First-principles data

crystal, space group, functional, remark, result
RhMnTiGe, F-43m, DFT (r2SCAN), -, hole effective mass (harmonic mean over directions) 0.322 m_0; Hill-averaged shear modulus GH 116.8 GPa; modulus of elasticity (Hill average) 298.2 GPa; elastic stiffness coefficient c11 377.3 GPa; elastic stiffness coefficient c12 145.2 GPa
WRb2Br2I4, I4/mmm, TASK, "doubtful: a missing or small moment may come from starting with too little spin, or none", density of states N(E) averaged over approximately EF ± 0.2 eV 0.878 states/eV per atom